Computed values

r²SCAN gives C₂CoMn (space group No. 6) a theoretical energy band gap of 0.00 eV.
HSE gives Ti3Sn2N5 (space group C2/m) a theoretical energy band gap of 0.00 eV.